Crystal, Symmetry, System, Method, Remark, Result
bare TiN(100), -, "C atom (in C6H18N3Sn; bonded to 3 H and N; one of 6 alike) of the adsorbed product of the step Sn(NMe2)4 → Sn(NMe2)3* + NMe2*, coverage 0.86 per nm²", r²SCAN ΔSCF on r²SCAN+rVV10 geometries, "its lab check passed, but had no case like this; the product may have lower forms; the hole is probably overscreened in this small cell", "EB(C 1s) (EF = 0, calibrated to one experimental line) 286.36 eV"
3C-SiC, F-43m, "interstitial N, net spin 1 μB at charge 0 and 0 μB at charge -1", DFT (r2SCAN), "the carrier changes its orbital on the way; one charge would lose its carrier to a band; such barriers missed their lab check, and real ones can be far lower", "classical activation energy for electron capture at charge 0, from the CC diagram 0.42 eV"
TiN(001)/m-HfO2(010)/TiN(001) stack, -, O atom (bonded to 1 Si at 1.68 Å and 2 Hf at 2.15 to 2.31 Å; bonded to the added Si; 2.1 Å into the monoclinic HfO2(010) from the electrode's outer plane) at Si on Ti's site (0.5 Å outside the electrode's outer plane) in a stack, LAK ΔSCF on r²SCAN geometries, "atoms' shifts narrowly missed their lab check; one small model of the interface; the stack has a lower, rebuilt form", "EB(O 1s, with defect) − EB(O 1s, same atom without defect) 1.11 eV"
"initially bare Cu(110), then modified (added Br: 8.4 per nm²)", -, "recoil ejection of Br from the surface, kick along the outward normal to the Br atom, which has 5 Br-Cu bonds to the surface and lies 0.16 Å below the highest atom, 0.72 nm² cell at 0 K, one trajectory after a recoil of 3.157 eV", r²SCAN molecular dynamics, "may be off, as the trajectory didn't conserve energy well", atomic-sphere-projected spin magnetic moment of the bromine at 221.01 fs into the trajectory 0.00 μ_B
hexagonal La2O3, "P-3m1, trigonal", "defect pair of Hf replacing La and a La vacancy, charge -1, spin 1/2, about C1 symmetry, nucleus: La with 7 O at 2.38 to 2.79 Å, 2.57 Å from the atom with the most spin", r²SCAN on HSE06 geometries, this charge is never the stable one; not fully relaxed, spin density integrated over the atom's Voronoi cell -0.003 electrons
Ni(acac)2 adsorbed on Ni/Si-terminated NiSi(010) (axes b < a < c), -, acac: acetylacetonate, optB88-vdW//rev-vdW-DF2, the same calculation in rev-vdW-DF2 missed its lab check, "adsorption energy ΔE_ads (exothermic negative) -3.74 eV; E_f (vs. Ni(s), CH4(g), H2O(g), H2(g)) 7.04 eV"
tetragonal Mo2N, "I4_1/amd, tetragonal", Os interstitial defect, PBEsol on r²SCAN geometries, "not checked against measurements; the host's order may not be its lowest; the perfect host can distort, which makes this less sure; a lower, disordered structure isn't counted", E_sol(Os) vs. bulk Os 6.50 eV
the reaction Al(C2H5)2(Cp)* → Al(C2H5)2* + (Cp)* on Al-terminated Ni2Al3(10-11), -, -, rev-vdW-DF2, "this method puts whole depositions too far uphill; an adsorbate's ring lies on the surface, and has nearly left its metal", ΔE_rxn (species adsorbed separately) -0.47 eV
appearance of Cl⁺ from gaseous LaCl3(CO) under electron impact (co-products: LaCl2(CO) + 2 e⁻), -, -, r²SCAN-D4//ωB97X-D3(BJ), not checked against measurements, 0 K thermochemical threshold energy 17.72 eV
Ruddlesden-Popper Sr5Hf4O13, -, stress-free, r²SCAN+rVV10, not checked against measurements, reaction energy from 4 perovskite SrHfO3 and 1 rock-salt SrO 109.5 meV per formula unit
bare Cu2O (111) substrate, -, "Al atom (in CH3AlCl; bonded to C and Cl, and to 2 O of the surface) of reacted AlMe2Cl (split into CH3AlCl (on Cu and O) and CH3O (with O from the slab, with no bond to the surface)), adsorbed at a surface density of 0.81 × 10¹⁴ per cm²", r²SCAN+rVV10, "another termination may be more stable; the surface is metastable, as it has a lower form; other products may be lower", aluminum–carbon bond length 1.93 angstrom; aluminum–chlorine bond length 2.30 angstrom; minimum Al–O bond distance to the substrate 1.77 angstrom; distance from Al to the farthest surface O atom bonded to it 1.79 angstrom; Δz above the uppermost heavy atom of the adsorbate-free surface 1.3 angstrom
"(2×2)-O/Ir(111), 0.25 ML in fcc hollow sites", -, "band of the bend of CH bonded to two C and Ir (mixed with the C-C stretch of CH bonded to two C and Ir; the 2nd highest in wavenumber of 6 such; one mode per cell) at the reacting site after the step RuCp2 → Ru(C5H5)* + C5H5*, cell area 1.0 nm²", DFT (PBEsol), not checked against measurements; the product may have lower forms, surface-normal component of the infrared intensity per cell 0.0 km/mol
Pb2ZrTiO6, R3m, "Nb on Pb's site, on the 3a site with 9 O neighbours at a mean 2.77 Å", r²SCAN with HSE06 band edges, a lower state may be missing, ZPL (h⁺ capture at q = +2) 2.50 eV; lattice relaxation energy for hole capture by the +2 charge state 1.01 eV; average phonon energy ⟨ħω⟩ for hole trapping at a defect of charge +2 66 meV; classical barrier ΔEb for non-radiative hole capture in the +2 charge state 0.54 eV; full width at half maximum of the emission band at 300 K for hole capture at charge +2 0.66 eV
"Ge(100)-(2×1), with one OH and one H on each dimer, and every OH on the same side of the row", -, "band of the Mo-Cl stretch of Cl bonded to Mo (mixed with the skeletal bend at Mo bonded to Cl and three O; one mode per cell) at the reacting site after the step O-H* + MoO2Cl2 → O-MoO2Cl* + HCl, 1.3 nm² cell", r²SCAN+rVV10, the product may have lower forms, relative contribution of the named vibration to the band 64 %
tetragonal HfSiO4, "I4_1/amd, tetragonal", "defect pair of F replacing O and P replacing Si, charge -4, C1 symmetry, local vibrational mode: the highest of 3, mainly a stretch of O-P, in a phonon gap", DFT (r2SCAN), -, fraction of the mode's kinetic energy on one O atom 1.67 Å from the defect P atom 0.35; proportion of the vibrational mode's kinetic energy localised on the phosphorus of the defect 0.28; mode kinetic energy fraction on the top contributor of 3 nearby O atoms 0.16; kinetic energy fraction of the mode localized on a Si neighbor at 2.13 Å from the defect P 0.05; squared amplitude of the normalised mass-weighted eigenvector on a nearby O atom (2nd largest value among 3 such atoms) 0.04; fraction of the mode's kinetic energy on a nearby O atom (3rd largest contribution among 3 such atoms) 0.02
boundary diffusion of Y in fcc Rh along the Σ11 (113)[1-10] symmetric tilt boundary, -, -, DFT (r2SCAN), this method missed its lab check, "vacancy-mediated migration barrier of substitutional Y on Rh sites along [1-10], as an Y–vacancy pair 2.64 eV; vacancy-mediated migration barrier of substitutional Y on Rh sites along [33-2], as an Y–vacancy pair 3.12 eV"
"Ta(NtBu)(NEt2)3 adsorbed on Si(100)-(2×1), with one F on each dimer atom", -, "adsorbed as the whole molecule, 0.42 per square nanometre", rev-vdW-DF2//r²SCAN+rVV10, "not checked against measurements; at best metastable, as a reacted form is lower in r2SCAN+rVV10", adsorbate binding energy Eb (more negative = stronger binding) -0.80 eV
amorphous indium gallium zinc oxide with an atomic ratio of In:Ga:Zn = 1:3:2, -, "O atom (bonded to 1 In, 1 Ga and 1 Zn; 3.60 Å from the defect) at interstitial H (charge +1; as a hydroxyl; nearest metals Zn at 2.3 Å, In at 2.6 Å, Ga at 2.8 Å, Zn at 2.9 Å and Ga at 2.9 Å)", HSE06 on r²SCAN geometries, such values missed their lab check; a learned potential made the glass; includes a lasting rearrangement of the glass, nuclear quadrupole coupling constant C_Q of ¹⁷O 5.40 MHz
"bare tetragonal SrTiO3(001), TiO2-ended", -, "ordered monolayer of the sulfonic acid C6H6O3S (R-SO3H → RSO3* + H*, R = phenyl, H* on a surface anion), 4.95 molecules per nm², 3 per cell", optB88-vdW on rev-vdW-DF2 geometries, not checked against measurements, "average reaction energy per adsorbate (uncoated surface and gas as reference, negative = favourable) -2.45 eV"
cubic Ta, "Im-3m, cubic", "Bi solute substituting for Ta at the 71° mixed dislocation with Burgers vector 1/2⟨111⟩, 1/2⟨111⟩(110) slip system, dislocation line along ⟨111⟩, one defect every 8.5 Å along the dislocation", r²SCAN on PBEsol geometries, this method missed its lab check, "defect–dislocation binding energy, positive for attraction 0.31 eV"
reactant complex (RC) of the oxidative addition RhCl3(g) + Cl2(g) → RhCl5(g), -, S = 0, r²SCAN-D4//ωB97X-D3(BJ), not checked against measurements; a ground state's spin is unsure, 298 K enthalpy referenced to the isolated reactants -48.7 kJ mol⁻¹
Si3H8* → SiH3SiHSiH3* + H* step on Si-terminated t-MoSi2(112) at a (CH3)3CN precoverage of 2.4 nm⁻², -, surface cell area 1.65 nm², RPBE//rev-vdW-DF2, "the barrier may be too low, as DFT didn't follow the whole path", ETS relative to the gas-phase reactant 1.41 eV
[Zn(NH2OH)3(H2O)3]2+ in water, -, "octahedral, singlet, ligand bound by 1 O on N and 2 amine N, protonated at O on N ×2 and amine N; ligand, in any protonation state: hydroxylamine", B3LYP-D4/C-PCM with no outer waters, -, bond length from Zn to the ligand's O on N 2.085 Å; minimum Zn–N(amine) bond distance 2.124 angstrom; longest Zn–N_am bond length 2.155 angstrom; shortest Zn–Ow bond distance 2.168 angstrom; largest Zn–Ow bond distance 2.238 angstrom
tetragonal TaP, "I4_1md, tetragonal", "freestanding 0.57 nm thick membrane with (001) surface orientation, made, thickness: 4 atomic layers, termination: asymmetric (Ta on top), top-side adsorbate: ordered Cl at 9 atoms/nm², temperature: 300 K, transport axis: in-plane <100> with the lower conductance", PBEsol on rescaled r²SCAN geometries, not checked against measurements, ballistic-limit G/W (chemical potential shift Δμ = -0.2 eV) 3.65 G₀/nm; ballistic-limit G/W (chemical potential shift Δμ = -0.1 eV) 3.08 G₀/nm; ballistic-limit G/W (chemical potential shift Δμ = +0.1 eV) 2.82 G₀/nm; ballistic-limit G/W (chemical potential shift Δμ = +0.2 eV) 2.51 G₀/nm